According to r2SCAN, a Zn atom (bonded to 4 O; 2.99 Å from the defect) at an O vacancy with two H 3.6 and 3.9 Å away (charge +2; as one H on metal and a hydroxyl; the missing O was bonded to 1 In and 3 Zn; the metals nearest to the vacant site are Zn at 1.7 Å, Zn at 2.2 Å, Zn at 2.2 Å, In at 2.5 Å and Zn at 3.0 Å) in non-crystalline In–Ga–Zn oxide with [In]:[Ga]:[Zn] = 2:1:3 (remark: such values missed their lab check; a learned potential made the glass; the sign means little, as η is near 1) has a nuclear quadrupole coupling constant C_Q of ⁶⁷Zn of -17.9 MHz and a quadrupolar asymmetry of 0.90.
At the DD-PBE0 on HSE06 geometries level, a La atom occupying a Zr lattice site next to a N atom occupying an O lattice site in monoclinic zirconia (P2$_1$/c) (charge -1, spin 1/2, on the O site with 4 Zr at a mean 2.21 Å, about C1 symmetry, nucleus: Zr with 6 O at 2.06 to 2.26 Å and 1 N at 2.28 Å, 2.28 Å from the atom with the most spin) (remark: this charge is never the stable one; the isotropic part lacks core polarization) shows a ⁹¹Zr anisotropic hyperfine coupling constant b (A∥ = a + 2b) of 0.73 MHz.
At the RPBE level, Bi_4/RuAl(110) (clean surface) (lowest form found, unreacted with the surface) (remark: the same calculation in r2SCAN+rVV10 missed its lab check) shows an energy gain per atom on clustering of isolated adatoms (positive if clustering is favorable) of 0.06 eV, an energy to remove one atom from the cluster as an isolated adatom of 0.17 eV, an E$_b$/n relative to isolated gas-phase atoms (positive = bound) of 3.29 eV and a fragmentation energy into adsorbed clusters of 2 and 2 atoms of 0.16 eV.
At the HSE06-D3(BJ)//r2SCAN+rVV10 level, the etch step (*Ge)2GeH2 → the surface without it + GeH2(g) (GeH2 leaving; once the site has reacted with 1 H2) on H/Ge(100)-(2×1) with H-Ge-Ge-H dimers (1.28 nm² cell) (remark: r2SCAN+rVV10 missed its lab check on desorption) shows a reaction energy to separated products of 4.15 eV.
According to B2GP-PLYP-D3(BJ)//ωB97X-D3(BJ), the gas-phase ion-pair formation e⁻ + As(NMe2)2 → As(NMe2)⁻ + NMe2⁺ (rearranged) + e⁻ (remark: not checked against measurements) has a thermochemical onset at 0 K of 7.30 eV.
According to B3LYP-D4/C-PCM, ScCl$_2$(H$_2$O)-NHSc(OH)$_2$(H$_2$O) dissolved in water (before any attack on the bond shown by the dash) has a length of the Sc–N bond to the leaving group of 2.129 Å.
At the PBEsol level, a single Ir adatom on V(110) shows a distance to the closest V atom at the energetically most favorable site of 2.29 Å, a z$_{ad}$ − z$_{top}$(clean) at the lowest-energy site of 1.70 Å, a q$_{Bader}$ at the most stable adsorption site of -1.04 e and an absolute Hirshfeld spin moment of the adatom at its most stable site of 0.00 μ_B.
According to DD-r2SCAN, a F atom occupying an O lattice site next to a Ti atom occupying a Hf lattice site in ordered Hf$_{0.5}$Zr$_{0.5}$O$_2$ (Pc) (an ordered alloy, in its lowest form at each charge) (remark: not checked against measurements) has a min eig(P$_{ij}$), elastic dipole tensor, q = +1, E$_F$ − E$_{VBM}$ = 0 (positive for expansion) of -10.7 eV, a P$_2$ (principal elastic dipole components ordered P$_1$ ≤ P$_2$ ≤ P$_3$, positive = expansive), q = +1, E$_F$ = E$_{VBM}$ of -5.3 eV and a maximum eigenvalue of the elastic dipole tensor P$_{ij}$ for q = +1 and E$_F$ = E$_{VBM}$ (positive = expansive) of -1.2 eV.
At the PBEsol level, the band of the antisymmetric Si-O stretch of OH bonded to Si (mixed with the bend of OH bonded to Si; 2 modes per cell) at the reacting site before the step O-H* + HfCl4 → O-HfCl3* + HCl on α-quartz SiO$_2$(0001) surface with 9.7 geminal silanols/nm² (1.4 nm² cell) (remark: not checked against measurements; rough, from few k-points) shows an in-plane infrared intensity I$_x$ + I$_y$ per cell of 480 km/mol.
At the r2SCAN level, a free-standing 0.42 nm thick (110) film of OsSi (Pm-3m) (2 atomic layers) (remark: not checked against measurements) shows a formation energy per atom relative to the parent bulk crystal at 0 K of 0.821 eV atom⁻¹ and an excess energy normalized by the nominal surface area at 0 K of 2.15 J/m².
At the HSE06 ΔSCF on r2SCAN+rVV10 geometries level, an Al atom (in C4H10AlO; bonded to O and C, and to Si of the surface) of the adsorbed product of the step Si-H* + AlMe2(OiPr) → Si-AlMe(OiPr)* + CH4 on (100)-oriented Si$_{0.5}$Ge$_{0.5}$ in the 2×1 dimer reconstruction with one chemisorbed H at every dimer atom (coverage 0.82 per nm²) (remark: its lab check passed, but had no case like this; one random arrangement of the alloy; its calibration, in a metal, may not carry over; the product may have lower forms) shows an Al 2p3/2 BE (vs. E$_{vac}$ of the adsorbate-free surface, one-point calibration to experiment) of 78.11 eV.
According to PBEsol on HSE06 geometries, Cd on In's site next to Cd on In's site in zinc-blende InP (F-43m) (charge -1, spin 1/2, about C2v symmetry, nucleus: In with 4 P at 2.54 to 2.57 Å, 4.88 Å from the atom with the most spin, mean of 4 alike) (remark: probably depends on the cell's size) has a ∫(ρ↑ − ρ↓) dV over the atom's Voronoi cell of 0.000 electrons.
At the rev-vdW-DF2 level, the band of the O-H stretch of hydrogen-bonded OH bonded to two Al (the lower in wavenumber of 2 such; one mode per cell) at the reacting site after the step O-H* + (O)2MoF4* → (O)3MoF3* + HF (earlier: MoF6 binds at O-H and loses F as HF, then the grafted group loses F as HF to another O-H) on hydroxylated α-Al2O3(0001), with 15.3 bridging OH per nm² (1.4 nm² cell) (remark: not checked against measurements; the product may have lower forms) shows an I$_{IR}$ per cell (E ⊥ surface) of 60 km/mol.
At the ωB97M-V/SMD//B3LYP-D4 level, the second transition structure in the aqueous cleavage of the Si-N bond of Si(CH$_3$)(OH)$_2$-NHSiH$_3$ (a cluster model of SiCN) by OH⁻ in the presence of N(CH$_3$)$_4$⁺ (3 further explicit waters, etchant at 1 mol/L, its parts already together, associative path; at this point: Si-N breaks and H transfer) shows a Wiberg bond order (WBO) of the silicon–nitrogen bond to the leaving group of 0.47, a q$_{IAO}$(central Si) of 1.73 e and a q$_{IAO}$(leaving N) of -1.06 e.
According to PBEsol, W-site Mn at an edge dislocation with b ∥ ⟨100⟩ in cubic tungsten (Im$\bar{3}$m) (Burgers vector ⟨100⟩, line along ⟨011⟩, glide plane (011), one defect per 8.9 Å of line) has a nearest-neighbor distance of Mn at the dislocation core of 2.45 Å, a net charge of Mn at the dislocation core from Löwdin population analysis of 0.30 e, a distance of the lowest-energy site from the dislocation core centre of 1.8 Å and a percentage excess in Voronoi volume at its preferred site in the pristine core of -5.7 %.
At the r2SCAN+rVV10 level, a regular near-interface Ge–Ge bond in GeO$_2$/Ge(001) model 2 (0.0 Å into the Ge from interface 1, total charge 0, reaction: Ge-Ge + H2 → Ge-H + H-Ge) (remark: one path at one site in one model; not checked against measurements) shows a forward activation energy of 2.13 eV, an activation energy for the reverse reaction, E$_a$,r of 1.58 eV and an energy of reaction (final minus initial state) of 0.55 eV.